Simulation summary

compound  space group  case  theory  remark  formation energy E_f [eV]
HfGeO₄ (hafnium germanate)  Cmmm, orthorhombic  neutral germanium-on-hafnium antisite defect (GeHf), (010) biaxial strain ε = -0.8% (indexed on the ordered crystal's axes), 24 atoms per cell, elemental reference states  GGA-PBEsol  doubtful  5.2
HfNbN₂  P3̄m1, trigonal  neutral niobium vacancy (VNb), 32-atom cell, μ_i = μ_i(pure element)  vdW-DF2  doubtful: it includes the strain energy of another functional's geometry  0.8
Y₂AlSi₂  C2/m, monoclinic  neutral silicon vacancy (VSi), 35-atom cell, μ_i = μ_i(pure element)  GGA-PBE  -  1.9
HfTa2NbC4  C2/m  neutral Nb-on-Ta antisite, 32-atom cell, from the pure elements  GGA-PBEsol  -  0.1
Pt₂Ni₂GeSi₃  Pm, monoclinic  neutral silicon vacancy (VSi) (next to 4 Ni and 1 Pt), 32-atom cell, μ_i = μ_i(pure element)  r2SCAN meta-GGA  doubtful: it includes the strain energy of another functional's geometry  1.1
GaBP₂  R3m, rhombohedral  neutral gallium-on-boron antisite defect (GaB), 28-atom cell, μ_i = μ_i(pure element)  r2SCAN meta-GGA  doubtful: it includes the strain energy of another functional's geometry  -0.7
ZnCdGaAl₃O₈  R3m, rhombohedral  neutral cadmium-on-aluminum antisite defect (CdAl), 28-atom cell, μ_i = μ_i(pure element)  SevenNet-0 (machine-learned potential)  -  7.0
Cd₂SeTe  R3m, rhombohedral  neutral selenium vacancy (VSe), 28-atom cell, μ_i = μ_i(pure element)  PET-OMat-S (machine-learned potential)  -  2.6
NbSiC₂  R3m, rhombohedral  neutral niobium-on-silicon antisite defect (NbSi), 28-atom cell, μ_i = μ_i(pure element)  PET-OMAD-S (machine-learned potential)  -  0.4
MoSiC₂  P4̄m2, tetragonal  neutral silicon vacancy (VSi), 32-atom cell, μ_i = μ_i(pure element)  DFT-LDA  doubtful: it includes the strain energy of another functional's geometry  2.5
Ti₄BNS₂  P3̄m1, trigonal  neutral titanium vacancy (VTi) (6-fold site), 32-atom cell, μ_i = μ_i(pure element)  WC  doubtful: it includes the strain energy of another functional's geometry  5.6
vacancy-ordered double perovskite rubidium hexaiodoplatinate(IV)  -  neutral interstitial copper atom (Cuᵢ), 36-atom cell, μ_i = μ_i(pure element)  MACE-MPA-0+D3(BJ) (machine-learned potential)  -  0.6